Crystal, System, Method, Remark, ν̃_harm of the band's lowest-wavenumber component [cm⁻¹], max. harmonic freq. in the band [cm⁻¹], Harmonic vibrational frequency for an electric field normal to the surface [cm⁻¹], Harmonic IR band position for light polarized parallel to the surface [cm⁻¹]
amorphous SiO₂ with 2.1 OSiMe3/nm² and 2.1 OH/nm², "band of the rock of CH3 bonded to Si (mixed with the bend of OH bonded to Si; antisymmetric Si-C stretch of CH3 bonded to Si; the highest in wavenumber of 3 such; 11 modes per cell), 1.5 nm² cell", r2SCAN+rVV10, "such values missed their lab check in r2SCAN+rVV10; one small patch, and a learned potential made the glass", 843, 888, 883, 864